Within PBEsol, the Al vacancy in B3 AlAs (net charge -3 e) (remark: a lower structure may have been missed; this charge state may not be the stable one) is found to have a distance from the vacancy site to its 4 nearest As neighbors of 2.19 Å.